First-principles data

Ti5Al11 (P4mm), neutral antisite Ti on the Al sublattice (site 1 of 7), 32-atom cell, Ti-rich by TM (remark: doubtful: it includes the strain energy of another functional's geometry) → defect formation energy -0.23 eV
Ti2Al (P63/mmc), neutral antisite Ti on the Al sublattice, 36-atom cell, Al-rich by r2SCAN → defect formation energy 1.95 eV
Mg12Nd (C2/m), neutral H at an interstitial site, 26-atom cell, Mg-rich by PBEsol (remark: doubtful: the cells may be in different spin or electronic states, so their differences needn't come from the stated change) → defect formation energy 0.57 eV
RuCo2Ni3Al6 (I4mm), neutral Al vacancy (site 2 of 3), 24-atom cell, from the pure elements by HSE06 (remark: doubtful: it includes the strain energy of another functional's geometry) → defect formation energy 3.54 eV
V2Sn2S3Se5, neutral S vacancy (site 2 of 3) in a sheet, 36-atom cell, from the pure elements by PBEsol → defect formation energy 1.83 eV
KNiAu3C6N6 (P312), neutral C vacancy, 34-atom cell, from the pure elements by vdW-DF2 (remark: doubtful: it includes the strain energy of another functional's geometry) → defect formation energy 3.21 eV
Sr2Ag2ZrS5 (C2/m), neutral antisite Zr on the Sr sublattice, 30-atom cell, from the pure elements by PBEsol → defect formation energy 1.83 eV
HgZn5Se3Te3 (P3m1), neutral antisite Se on the Zn sublattice (site 3 of 5), 36-atom cell, from the pure elements by PBEsol → defect formation energy 2.31 eV